SF4 on trimethylsilylated α-cristobalite SiO2(101) (2.4 OSiMe3 and 2.4 OH per nm²) (coverage 0.61 per nm², reacted: split into CH3SF3 (with CH3 from the surface, unbound) and F (on Si), 1 S-F bond opened) was studied in rev-vdW-DF2//r2SCAN+rVV10 (remark: not checked against measurements; one of several forms of this termination; other products may be lower), where its reactive adsorption energy E_ads vs. gas-phase adsorbate (more negative = stronger binding) equals -2.39 eV.
Si(100)-(2×1) with one OH and one H on each dimer (OH all on the same side of the row) and adsorbed SiH3 (coverage 0.85 per nm², reacted: SiOH4 (with OH from the surface, unbound)) was studied in r2SCAN+rVV10 (remark: not checked against measurements; other products may be lower), where its reactive adsorption energy E_ads vs. gas-phase adsorbate (more negative = stronger binding) equals -1.04 eV.